Calculations on a (001)-oriented surface of CrFO (space group Pmmn) with r2SCAN+rVV10 yield an ionization energy of 6.97 eV.

Calculations on a (110)-oriented surface of β-MgMoO4 with r²SCAN yield an ionization energy of 7.16 eV.

With r²SCAN, we obtain for a (14-50)-oriented surface of Bi6MoO12 (space group R-3) an ionization energy of 4.78 eV.

Calculations on a (0001)-oriented surface of BiSiTe3 (space group P-31m) with r2SCAN+rVV10 yield an ionization energy of 5.29 eV.

With r²SCAN, we obtain for a (10-14)-oriented surface of MgN2Ti (space group R-3m) an ionization energy of 4.31 eV.

With r²SCAN, we obtain for a (010)-oriented surface of HInO4Se (space group P-1) an ionization energy of 7.11 eV.

With r²SCAN, we obtain for a (10-10)-oriented surface of AlMnS7Sm3 (space group P6_3) (remark: 4f levels left out) an ionization energy of 4.89 eV.

Calculations on a (100)-oriented surface of GeTe4Y2 (space group C2/m) with r2SCAN+rVV10 yield an ionization energy of 5.27 eV.

With r2SCAN+rVV10, we obtain for the (011) surface of NbI2Cl2 (space group Immm) an ionization energy of 6.34 eV.

Calculations on the (10-14) surface of calcite-type AlBO3 (space group R-3c) with r²SCAN yield an ionization energy of 7.83 eV.

Calculations on a (100)-oriented surface of GeMg2O4 (space group Pnma) with r2SCAN+U yield an ionization energy of 5.93 eV.

With r2SCAN+rVV10, we obtain for the (001) surface of PrPS (space group Pnma) (remark: 4f levels left out) an ionization energy of 5.54 eV.

Calculations on a (100)-oriented surface of GaO3Sc (space group C2/m) with r²SCAN yield an ionization energy of 6.74 eV.

Calculations on the (011) surface of SrGa2Te4 (space group Cccm) with r²SCAN yield an ionization energy of 5.71 eV.

With r2SCAN+rVV10, we obtain for a (100)-oriented surface of AlCdInSe4 (space group I-4) an ionization energy of 6.17 eV.

With r2SCAN+rVV10, we obtain for a (001)-oriented surface of S3SeSn4 (space group P-1) an ionization energy of 4.61 eV.

Calculations on a (001)-oriented surface of S2SeZr (space group P2_1/m) with r2SCAN+rVV10 yield an ionization energy of 5.61 eV.

With r²SCAN, we obtain for the (001) surface of Rb2PdO2 (space group Immm) an ionization energy of 1.05 eV.

With r2SCAN+rVV10, we obtain for a (110)-oriented surface of wurtz-stannite AgCd2GaS4 an ionization energy of 6.06 eV.

Calculations on the (100) surface of InSbS (space group C2/m) with r2SCAN+rVV10 yield an ionization energy of 5.38 eV.

Calculations on a (011)-oriented surface of Ba2P2Se6 (space group P2_1/c) with r2SCAN+rVV10 yield an ionization energy of 5.46 eV.

Calculations on a (110)-oriented surface of garnet-type Ge3O12Sc2Sr3 with r²SCAN yield an ionization energy of 5.28 eV.

Calculations on a (100)-oriented surface of AsRhS (space group P2_13) with r2SCAN+rVV10 yield an ionization energy of 5.22 eV.

With r2SCAN+rVV10, we obtain for a (10-14)-oriented surface of CsLaTe2 (space group R-3m) an ionization energy of 4.61 eV.